r2SCAN+rVV10 with independent particles and r2SCAN+rVV10's gap, where absorption reaches 1 per μm predicts that Au1 H2 Hg2 K1 (Immm) (remark: by direct transitions alone, 0.62 eV above the indirect gap) has a threshold energy hν for an absorption coefficient of 1 per micron of 1.31 eV. r2SCAN with independent particles and r2SCAN's gap, where absorption reaches 1 per μm gives trisodium arsenide (Na3As) (P6_3/mmc) a threshold energy hν for an absorption coefficient of 1 per micron of 0.77 eV. r2SCAN+rVV10 with independent particles and HSE06's gap, where absorption reaches 1 per μm gives Hg4SbF5 (C2) (remark: by direct transitions alone, 0.06 eV above the indirect gap) a threshold energy hν for an absorption coefficient of 1 per micron of 1.37 eV. r2SCAN with independent particles and HSE06's gap, where absorption reaches 1 per μm predicts that Ba1 La1 O9 Rb1 Ti3 (Cm) (gap: HSE06, wavelength: 1550, thickness: 500) (remark: by direct transitions alone, 0.82 eV above the indirect gap) has a threshold energy hν for an absorption coefficient of 1 per micron of 4.02 eV. an independent-particle absorption spectrum (r2SCAN, shifted to HSE06's gap) gives BaSb2O6 (P-31m) (remark: by direct transitions alone, 0.53 eV above the indirect gap) a threshold energy hν for an absorption coefficient of 1 per micron of 5.36 eV. r2SCAN+rVV10 with independent particles and HSE06's gap, where absorption reaches 1 per μm predicts that germanium monotelluride (GeTe) (Cmc2_1) (remark: by direct transitions alone, 0.17 eV above the indirect gap) has a threshold energy hν for an absorption coefficient of 1 per micron of 0.86 eV. r2SCAN with independent particles and G0W0's gap, where absorption reaches 1 per μm predicts that LaInO2 (R-3m) has a threshold energy hν for an absorption coefficient of 1 per micron of 2.36 eV. r2SCAN with independent particles and HSE06's gap, where absorption reaches 1 per μm predicts that Ge3 Hg3 O17 Si5 (P1) (remark: by direct transitions alone, 0.10 eV above the indirect gap) has a threshold energy hν for an absorption coefficient of 1 per micron of 3.30 eV. r2SCAN with independent particles and HSE06's gap, where absorption reaches 1 per μm gives Ba3 Mo1 O7 Zn1 (Cmcm) a threshold energy hν for an absorption coefficient of 1 per micron of 3.44 eV. r2SCAN+rVV10 with independent particles and r2SCAN+rVV10's gap, where absorption reaches 1 per μm gives Ga1 Ge1 Se1 (R-3m) a threshold energy hν for an absorption coefficient of 1 per micron of 0.88 eV. r2SCAN+rVV10 with independent particles and HSE06's gap, where absorption reaches 1 per μm gives F4 S3 Sb2 Si1 (C2) (remark: by direct transitions alone, 0.32 eV above the indirect gap) a threshold energy hν for an absorption coefficient of 1 per micron of 3.18 eV. r2SCAN+rVV10 with independent particles and HSE06's gap, where absorption reaches 1 per μm predicts that ZrSn2SeS5 (P3m1) (gap: HSE06, wavelength: 589, thickness: 500) (remark: by direct transitions alone, 0.85 eV above the indirect gap) has a threshold energy hν for an absorption coefficient of 1 per micron of 2.03 eV. r2SCAN+rVV10 with independent particles and r2SCAN+rVV10's gap, where absorption reaches 1 per μm predicts that Au3 Cl1 Rb4 (Im-3m) has a threshold energy hν for an absorption coefficient of 1 per micron of 1.42 eV. an independent-particle absorption spectrum (r2SCAN, shifted to G0W0's gap) gives Ca2 O6 Sn1 Ti1 (P2_1/c) a threshold energy hν for an absorption coefficient of 1 per micron of 4.52 eV, an optical birefringence at 230 nm of 0.126, a real refractive index (230 nm) of 2.95 and a calculated energy of the absorption threshold above the fundamental gap of 0.01 eV. r2SCAN+rVV10 with independent particles and r2SCAN+rVV10's gap, where absorption reaches 1 per μm gives Cd2 I2 Se1 (R-3m) (remark: by direct transitions alone, 0.39 eV above the indirect gap) a threshold energy hν for an absorption coefficient of 1 per micron of 1.82 eV. r2SCAN with independent particles and r2SCAN's gap, where absorption reaches 1 per μm gives As2 Ca3 H4 Zn2 (R-3m) (remark: by direct transitions alone, 1.51 eV above the indirect gap) a threshold energy hν for an absorption coefficient of 1 per micron of 2.31 eV. r2SCAN+rVV10 with independent particles and HSE06's gap, where absorption reaches 1 per μm gives Br3 Cl2 F3 (P1) (remark: by direct transitions alone, 0.08 eV above the indirect gap) a threshold energy hν for an absorption coefficient of 1 per micron of 3.20 eV. r2SCAN with independent particles and HSE06's gap, where absorption reaches 1 per μm predicts that As1 Be1 Li1 (P4/nmm) (gap: HSE06, wavelength: 589, thickness: 500) (remark: by direct transitions alone, 1.20 eV above the indirect gap) has a threshold energy hν for an absorption coefficient of 1 per micron of 2.78 eV. r2SCAN+rVV10 with independent particles and HSE06's gap, where absorption reaches 1 per μm gives Ba1 Na1 P1 (P4/nmm) (remark: by direct transitions alone, 0.11 eV above the indirect gap) a threshold energy hν for an absorption coefficient of 1 per micron of 1.17 eV. r2SCAN with independent particles and HSE06's gap, where absorption reaches 1 per μm predicts that Ca1 Cs1 O4 Ta1 (R-3) (gap: HSE06, wavelength: 589, thickness: 500) (remark: by direct transitions alone, 0.38 eV above the indirect gap) has a threshold energy hν for an absorption coefficient of 1 per micron of 5.99 eV. r2SCAN with independent particles and HSE06's gap, where absorption reaches 1 per μm gives B1 O12 Sb3 W2 (P1) (remark: 0.43 eV above the gap) a threshold energy hν for an absorption coefficient of 1 per micron of 3.84 eV. an independent-particle absorption spectrum (r2SCAN, shifted to HSE06's gap) gives Cu3 K3 P2 (R-3m) a threshold energy hν for an absorption coefficient of 1 per micron of 2.10 eV, an ion-clamped dielectric constant within the independent-particle approximation (IPA) of 6.78, a difference in optical absorption threshold between polarizations of 0.53 eV and a calculated energy of the absorption threshold above the fundamental gap of 0.02 eV. r2SCAN+rVV10 with independent particles and HSE06's gap, where absorption reaches 1 per μm predicts that P4 Si2 W1 (P6_3/mmc) has a threshold energy hν for an absorption coefficient of 1 per micron of 1.10 eV. r2SCAN+rVV10 with independent particles and G0W0's gap, where absorption reaches 1 per μm predicts that Ba1 Li1 Sb1 (P6_3/mmc) (remark: by direct transitions alone, 0.22 eV above the indirect gap) has a threshold energy hν for an absorption coefficient of 1 per micron of 1.86 eV.